## HoFeB4 [Pbam]
DFT (r2SCAN) results
remark: 4f moments left out
E_AFM − E_FM at the same geometry: -3.1 meV per magnetic atom
change in E_AFM − E_FM per 1% volume expansion: 0.77 meV per magnetic atom
FM/AFM ratio of local magnetic moment magnitudes: 1.01
volume change on going from antiparallel to parallel spin order: 0.11 %

## MnIr2Al4 [R-3m]
DFT (r2SCAN) results
E_AFM − E_FM at the same geometry: 11.2 meV per magnetic atom
change in E_AFM − E_FM per 1% volume expansion: 0.72 meV per magnetic atom
FM/AFM ratio of local magnetic moment magnitudes: 0.99
volume change on going from antiparallel to parallel spin order: 0.07 %